When AuAg2AsS4 [P-42m] is calculated with WC, the formation energy per atom is 0.04 eV per atom. We ran GGA-PBEsol on Mg2Co3O5 [Imm2] and found that its volume per atom is 11.1 Å³/atom. We ran PBE+D3(BJ) on AsTaF8 [Cmmm] (P = 1 GPa) and found that its computed band-gap energy is 2.70 eV. When cubic PbTiO3 [Pm-3m] (initialized in Pm-3m symmetry) is calculated with HSEsol, the computed lowest direct bandgap is 2.701 eV. We ran PW91 on ZrWGe [P3m1] and found that its DOS within ~0.2 eV of EF is 0.540 states/eV per atom and its average band velocity magnitude at EF is 3.624 10⁵ m/s. When SnGeO4 [Cmmm] (ε_biax = -1% in the (001) plane) is calculated with LDA, the computed lowest direct bandgap is 1.354 eV. When W6Ir5Pt [Pmm2] is calculated with PET-OMat-S (machine-learned potential), the volume per atom is 15.2 Å³/atom. We ran r²SCAN on NbTaC2 [P4/mmm] (on the lattice of HfTaC2) and found that its DOS within ~0.2 eV of EF is 0.341 states/eV per atom and its average band velocity magnitude at EF is 8.597 10⁵ m/s.